First-principles data

Zr (zirconium) in P6₃/mmc, interstitial Cr (Crᵢ) diffusion; PBEsol on r2SCAN geometries (remark: the same calculation in r2SCAN missed its lab check); energy of the highest saddle above the substitutional guest 0.84 eV